Simulation summary

formula	system	theory	remark	biaxial strain of the α-In2Se3-type In2S3 layer [%]	biaxial strain of the MoSe2 layer [%]
monolayer MoSe2 on a polar monolayer of α-In2Se3-type In2S3	2×2 on √3×√3 cells, rotated by 30°, the polar layer strained to fit	r2SCAN+rVV10	not checked against measurements	-1.41	0.00